Compound & Case & Method & Remark & Interlayer binding energy (per interface) [meV/Å²] \\
\hline
3-layer stack of BN in Ab Bc Cb stacking & sites labeled bottom to top, uppercase for anions and lowercase for cations & optB86b-vdW & not checked against measurements; this method probably binds layers somewhat too strongly & 24.86 \\
5-layer MoSe2 with AbA BcB CaC AbA CaC stacking & sites labeled bottom to top, uppercase for anions and lowercase for cations & r²SCAN+rVV10 & not checked against measurements & 21.74 \\